We ran EV93 on Mo3RuGe4 (R3, #146) and found that its DOS within ~0.4 eV of EF is 0.750 states/eV per atom.
We ran HSE12 on a (100)-oriented surface of ordered Mg0.4Zn0.6S0.8Se0.2 (I-4m2, #119) (5.8 Å thick) and found that its conduction band minimum below the vacuum level is 2.96 eV.
When a Te atom occupying a Bi lattice site in In3Bi3Se8 (R-3m, #166) (substitution level 1/6) is calculated with optB88-vdW (remark: doubtful: it includes the strain energy of another functional's geometry), the ΔE_sub is 1.47 eV.
We ran HSE06 on a (110)-oriented surface of TaNb2As (I-4, #82) (14.5 Å thick) and found that its calculated electronic band gap is 0.00 eV.
When RbICl6 (R-3m, #166) is calculated with HSE06, the volume is 33.7 Å3/atom.
When a (10-10)-oriented surface of Hf6NiSe2 (P-62m, #189) (6.3 Å thick) is calculated with r2SCAN, the DOS within ~0.2 eV of EF is 1.118 states/eV per atom.
We ran PBEsol on a (110)-oriented slab of V2Ga (≈11 Å thick, Ga → Sn substitution at the outermost Ga sites) and found that its DOS within ~0.2 eV of EF is 1.161 states/eV per atom, its spin polarization P close to the Fermi level is -15.90 % and its maximum site-projected spin moment is 0.502 Bohr magnetons.
When a neutral Zn vacancy (6-fold site) in LaTi2Zn9 (C2/m, #12) (supercell of 36 atoms) is calculated with optPBE-vdW, the DOS within ~0.4 eV of EF is 0.608 states/eV per atom, the spin polarization P close to the Fermi level is -8.82 %, the M_tot per cell is 7.57 Bohr magnetons and the maximum site-projected spin moment is 0.865 Bohr magnetons.
When a Co atom occupying a Ru lattice site (next to 11 Cu and 1 Ru) in Ru3Cu8 (C2/m, #12) (substitution level 1/9) is calculated with r2SCAN, the cell length a is 8.075 Å, the b-axis lattice constant is 3.724 Å, the c-axis lattice parameter is 9.339 Å, the doped-site bond distance d_avg, averaged over the 12 nearest neighbours is 2.557 Å and the per-atom volume change ΔV/V0 is 0.204 %.
We ran WC on a neutral Si vacancy (next to 8 Mo and 2 P) in Mo10Si5P (C2, #5) (32-site supercell, all Δμ = 0 relative to the elemental phases) (remark: doubtful: it includes the strain energy of another functional's geometry) and found that its E_f is 1.58 eV.
When a sheet of GaSeF (Pnnm) (1 layer) is calculated with rev-vdW-DF2, the ionization potential (IP) is 7.72 eV.
When a Mn atom occupying an Ag lattice site in BaAgTeF (P4/nmm, #129) (substitution level 1/8) is calculated with PBEsol, the ΔE_sub is 1.31 eV.
We ran r2SCAN on a vanadium atom occupying an Au lattice site in A15 Ti3Au (substitution level 1/8) and found that its DOS within ~0.4 eV of EF is 1.176 states/eV per atom.
When Hf3Cu4Si2 (P-62m, #189) is calculated with r2SCAN-L, the DOS within ~0.4 eV of EF is 0.337 states/eV per atom.
We ran HSE06+D3(BJ) on a 2D form of YClBr2 (C2/m, #12) (3-layer stack) and found that its ionization potential (IP) is 8.29 eV.
When Ag3Zn3Al (P6_3/m, #176) is calculated with PET-OMat-S (machine-learned potential), the lowest optical phonon frequency at Γ (imaginary shown as negative) is 44.96 1/cm.